| Compound | Space group | Case | Theory | Result |
|---|---|---|---|---|
| Ba₃CrN₃ | No. 176 | wavelength: 633, thickness: 10 | r2SCAN+rVV10, for the best-conducting or the mean polarisation | photon energy at which transitions between bands give an ε2 of 1 for the best-conducting or the mean polarisation 0.63 eV |
| PtCdSn | Pnma | - | DFT-r2SCAN | density 11.59 g/cm³; energy above competing phases 71 meV/atom; cohesive energy 3.72 eV/atom; states at Fermi level 0.25 per eV per atom |
| LaNi₂Rh₃H₆ | No. 156 | - | DFT-r2SCAN | formation energy -0.3 eV per atom |
| Pd₂AuIn | No. 139 | - | DFT-PBEsol | phonon-limited resistivity at 300 K along the best direction 2.67 μΩ cm; ratio of the highest to the lowest resistivity by direction 2.03; phonon-limited resistivity at 77 K by Ziman's formula 0.79 μΩ cm; rise of the phonon-limited resistivity with temperature at 300 K 0.35 % per K; Drude lifetime of the electrons at 300 K 28.1 fs; plasma energy in PBEsol 6.57 eV |